| Formula | System | Method | Remark | Energy above the monoclinic phase [meV per formula unit] |
|---|---|---|---|---|
| non-polar orthorhombic (Pbcn) HfO2 with Sn on 37.5% of the cation sites | stress-free, one quasi-random Hf20Sn12O64 cell | GGA-PBEsol | not checked against measurements; the monoclinic phase is strongly distorted | -6.0 |
| tetragonal P42/nmc phase of Hf0.5Zr0.5O2 with P substituting on 12.5% of the cation sublattice, charge-balanced by vacancies on 3.12% of the cation sites | fully relaxed, single Zr14Hf13P4O64 SQS | GGA-PBEsol | the same calculation in r2SCAN+rVV10 missed its lab check; the tetragonal cell is distorted, and is tetragonal only on average | -35.2 |
| C-substituted Pbca HfO2 (antipolar orthorhombic), C/(all cations) = 12.5% | fully relaxed, single Hf28C4O64 SQS | HSE06 on r2SCAN+rVV10 geometries | not checked against measurements | 102.0 |
| tetragonal polymorph of HfO2 (P42/nmc) with silicon replacing 12.5% of the host cations | fully relaxed, single Hf28Si4O64 SQS | GGA-PBEsol | the same calculation in r2SCAN+rVV10 missed its lab check; the monoclinic phase is strongly distorted; the tetragonal cell is distorted, and is tetragonal only on average | 28.2 |
| antipolar orthorhombic ZrO2 (space group Pbca) in which gadolinium and cerium substitute for 12.5% and 6.25% of the cations, respectively, and 3.12% of the oxygen sites are left empty to compensate | fully relaxed, single Zr26Gd4Ce2O62 SQS | GGA-PBEsol | not checked against measurements; the antipolar phase is strongly distorted | 5.2 |
| non-polar Pbcn phase of ZrO2 with 37.5% of the cations replaced by Sn | fully relaxed, single Zr20Sn12O64 SQS | GGA-PBEsol | not checked against measurements; the monoclinic phase is strongly distorted | 20.8 |
| tetragonal (P42/nmc) Hf0.5Zr0.5O2 with Y on 9.38% of the cation sites and P on 9.38% of the cation sites | stress-free, one quasi-random Hf13Zr13Y3P3O64 cell | GGA-PBEsol | the same calculation in r2SCAN+rVV10 missed its lab check; a more distorted form of the stress-free monoclinic phase is lower; the tetragonal cell is distorted, and is tetragonal only on average | -107.0 |
| antipolar orthorhombic (Pbca) ZrO2 with Si on 12.5% of the cation sites, with the dopants clustered on neighbouring sites | fully relaxed Zr28Si4O64 supercell | HSE06 on r2SCAN+rVV10 geometries | not checked against measurements; the monoclinic phase is strongly distorted | 120.3 |